Computed values

When tetragonal Co2CuO3 [I4/mmm, #139] is calculated with SevenNet-0 (machine-learned potential) (remark: not the ground state; doubtful: it relaxed to a cell whose proportions differ from the given one's by over 8%), the elastic constant C44 is 36.01 GPa, the Poisson's ratio (Hill) is 0.414, the longitudinal sound velocity vl (polycrystalline) is 5.640 km/s, the polycrystalline shear wave velocity is 2.156 km/s and the Debye temperature from elastic wave velocities is 341.8 K. We ran PET-OMAD-S+D3(BJ) (machine-learned potential) on rhombohedral Li2PBiO6 [R3, #146] and found that its elastic constant C44 is 18.94 GPa, its Poisson's ratio (Hill) is 0.278, its longitudinal sound velocity vl (polycrystalline) is 4.925 km/s, its polycrystalline shear wave velocity is 2.732 km/s and its Debye temperature from elastic wave velocities is 422.5 K. We ran PET-MAD-S 1.6 (machine-learned potential) on ScInN2 [P4/mmm] and found that its elastic constant C44 is 134.3 GPa. When rhombohedral CoMgO2 [R3m, #160] is calculated with rigid-ion Morse (force field) (remark: not the ground state), the elastic constant C44 is 27.63 GPa, the Poisson's ratio (Hill) is 0.379, the longitudinal sound velocity vl (polycrystalline) is 6.386 km/s, the polycrystalline shear wave velocity is 2.817 km/s and the Debye temperature from elastic wave velocities is 412.8 K. We ran GFN1-xTB (tight binding) on trigonal ordered In0.5Ga0.5N [P3m1, #156] and found that its elastic constant C44 is 31.27 GPa, its Poisson's ratio (Hill) is 0.310, its Vickers hardness HV from an empirical formula is 5.676 GPa, its longitudinal sound velocity vl (polycrystalline) is 4.810 km/s, its polycrystalline shear wave velocity is 2.526 km/s and its Debye temperature from elastic wave velocities is 341.2 K. We ran PET-OMAD-S (machine-learned potential) on Hf2CSi [R-3m] and found that its elastic constant C44 is 81.83 GPa. We ran GFN1-xTB (tight binding) on SnSi3 [P3m1] and found that its elastic constant C44 is 23.60 GPa. When FePd [R-3m] is calculated with MACE-MPA-0 (machine-learned potential), the elastic constant C44 is 54.03 GPa. When rhombohedral HfIn2ZnO6 [R-3, #148] is calculated with SevenNet-l3i5 (machine-learned potential), the elastic constant C44 is 49.41 GPa, the Poisson's ratio (Hill) is 0.324, the longitudinal sound velocity vl (polycrystalline) is 5.256 km/s, the polycrystalline shear wave velocity is 2.681 km/s and the Debye temperature from elastic wave velocities is 380.5 K. We ran MACE-MPA-0 (machine-learned potential) on trigonal Al2Ga4NAs5 [P3m1, #156] and found that its elastic constant C44 is 27.15 GPa, its Poisson's ratio (Hill) is 0.335, its Vickers hardness HV from an empirical formula is 4.136 GPa, its longitudinal sound velocity vl (polycrystalline) is 4.887 km/s, its polycrystalline shear wave velocity is 2.434 km/s and its Debye temperature from elastic wave velocities is 292.0 K. We ran EAM (force field) on NiAg [R-3m] and found that its elastic constant C44 is 33.45 GPa, its Poisson's ratio (Hill) is 0.367, its longitudinal sound velocity vl (polycrystalline) is 4.309 km/s, its polycrystalline shear wave velocity is 1.974 km/s and its Debye temperature from elastic wave velocities is 271.2 K. We ran PET-MAD-S 1.6 (machine-learned potential) on rhombohedral SnMgCTe [R3m, #160] and found that its elastic constant C44 is 12.65 GPa, its Poisson's ratio (Hill) is 0.284, its longitudinal sound velocity vl (polycrystalline) is 3.854 km/s, its polycrystalline shear wave velocity is 2.116 km/s and its Debye temperature from elastic wave velocities is 241.0 K.